rev-vdW-DF2 gives the reaction Mo((CH3)3CN)2(N(CH3)2)2(g) + 9 H2(g) → Mo(s) + 2 N2(g) + 12 CH4(g) (remark: this method missed its lab check, putting depositions too far uphill) an electronic reaction energy ΔEr of -7.15 eV, a free energy of reaction, ΔGr, at 200 °C and a partial pressure of 1 bar for each gas of -9.66 eV, a free energy of reaction, ΔGr, at 300 °C and a partial pressure of 1 bar for each gas of -10.34 eV and a free energy of reaction, ΔGr, at 400 °C and a partial pressure of 1 bar for each gas of -10.97 eV.
r2SCAN+rVV10//rev-vdW-DF2 predicts that the reaction RuH2(PF3)4(g) + 2 O2(g) → Ru(s) + 4 POF3(g) + H2(g) (remark: this method missed its lab check, putting depositions too far uphill) has an electronic reaction energy ΔEr of -9.32 eV, a free energy of reaction, ΔGr, at 200 °C and a partial pressure of 1 bar for each gas of -10.43 eV, a free energy of reaction, ΔGr, at 300 °C and a partial pressure of 1 bar for each gas of -10.65 eV and a free energy of reaction, ΔGr, at 400 °C and a partial pressure of 1 bar for each gas of -10.86 eV.